First-principles data

formula & symmetry & theory & remark & energy of mixing from InGa2AlP4 and SbGa2AlP4 in the Amm2 structure [meV/atom] \\
\hline
In$_{2}$SbGa$_{6}$Al$_{3}$P$_{12}$ & C2, #5 & rev-vdW-DF2 & doubtful: it includes the strain energy of another functional's geometry & 14.85 \\
InSb2Ga6Al3P12 & C2 & rev-vdW-DF2 & doubtful: it includes the strain energy of another functional's geometry & 21.43 \\